DFT results

B2GP-PLYP-D3(BJ)//ωB97X-D3(BJ) predicts that the gas-phase dissociation MoOFCl → MoOCl + F (remark: not checked against measurements) has a BDE at 0 K of 5.63 eV.

r²SCAN-D4/SMD//B3LYP-D4 gives the aqueous cleavage of the Si-H bond of Si(GeH3)2(OH)-H (a cluster model of SiGe) by F⁻ (3 further explicit waters, etchant at 1 mol/L, associative path) (remark: this method missed its lab check; in ωB97M-V/SMD it lies below a neighboring minimum, so is no barrier from that side) a free energy at 25 °C of the third activated complex (2 hydrogen transfers) with the separated reactants taken as zero of 65.4 kJ/mol.

HSE06 on r²SCAN+rVV10 geometries predicts that the 180° polarization domain wall on the (100) plane of orthorhombic ZrO$_{2}$ (space group No. 29, Pca2_1) (no reversal of the tetragonal pattern, no shift of the polar layers, a strained +1.5% and b strained 0% in the plane normal to the polar axis) (remark: not checked against measurements) has a σ$_{DW}$ of 160.3 mJ/m² and an areal energy barrier for the whole domain wall to move by one step, oxygen not leaving its cation tetrahedron of 79.9 mJ/m².

r²SCAN-D4//ωB97X-D3(BJ) predicts that the gas-phase dissociative ionization e⁻ + Rh(thd)(CO)2 → Rh(thd)(CO)⁺ + CO + 2 e⁻ (thd: 2,2,6,6-tetramethyl-3,5-heptanedionato) (remark: not checked against measurements) has a thermochemical reaction threshold ΔE(0 K) of 9.77 eV.

PBEsol on rescaled r²SCAN geometries (VASP) gives C_Al at the ISF on the (111) plane in cubic AlP (F-43m) (net charge +1, measured from its energy in the bulk on whichever side of the polar fault is lower in energy) (remark: not checked against measurements; uncertain by about 0.005 eV from the potential step across the fault) a segregation energy in a hexagonally stacked layer 0.4 Å from the fault centre towards the cation face of 0.040 eV, a segregation energy E$_{seg}$ (negative if favourable) in locally hexagonal stacking, 2.8 Å from the fault centre on the anion-face side of 0.115 eV and a site energy ΔE in a cubic stacking environment, 3.6 Å from the centre of the planar defect towards the cation-terminated face of -0.022 eV.

r²SCAN+rVV10 predicts that HfCl4 adsorbed on a full inhibitor layer of acetylacetone (enol) (bound by Hacac + OH* → C5H7O2* + H2O; 3.1 per nm²), less one molecule per cell, on a-Ta$_{2}$O$_{5}$ slab with 4.7 surface OH per nm² (1.27 nm² periodic slab model) (remark: one patch of a glass that a learned potential made; the slab has a lower form) has a minimum Cl(molecule)–H(surface) distance of 2.04 Å, a minimum Hf(molecule)–O(surface) distance of 2.24 Å, a shortest Hf–O distance between the molecule and an inhibitor (Hf in the molecule, O in the inhibitor) of 2.06 Å, a vertical position of the precursor's Hf atom relative to the topmost non-hydrogen atom of the unperturbed layer, positive above of -1.8 Å and a q$_{Bader}$ of the adsorbed molecule of -0.15 e.

DFT (PBEsol) predicts that a random distribution of Si on the Co sublattice of hexagonal Co (P6$_{3}$/mmc) (3.1 defects per 100 lattice sites, initialized ferromagnetically) has a typical Si–Si NN distance of 3.71 Å, a typical nearest-neighbor distance from Si to Co of 2.44 Å and a typical Co–Co NN distance of 2.42 Å.

ωB97X-D3(BJ) gives gaseous MgMe(NH2)⁺ (doublet, cation of: amido(methyl)magnesium) a zero-point vibrational energy (ZPVE) of 1.587 eV, an ω$_{min}$ (harmonic) of 38 1/cm and a highest harmonic frequency of 3519 1/cm.